DFT results

HfTi2Li3 (P4/mmm) was studied in HSE, where its atomic volume equals 17.4 Å³/atom.
MgY4Se7 (Cm) (+3% uniaxial strain along [010]) was studied in MACE-MPA-0 (machine-learned potential), where its atomic volume equals 25.8 Å³/atom.
Within r²SCAN, Sr3AlO (Pm-3m) is found to have an atomic volume of 27.7 Å³/atom.
Ag4CaAs2 (R-3m) was studied in r²SCAN, where its atomic volume equals 19.9 Å³/atom.
Within PET-OMat-S (machine-learned potential), La2S2Te (P-3m1) is found to have an atomic volume of 30.5 Å³/atom.
LaSi3 (Pmmn) was studied in SOGGA, where its atomic volume equals 18.7 Å³/atom.
Cs3AgMoWO8 (P3m1) was studied in PET-OMat-S (machine-learned potential), where its atomic volume equals 21.8 Å³/atom.
Within GGA-PBEsol, HfPd4Au (F-43m) is found to have an atomic volume of 16.1 Å³/atom.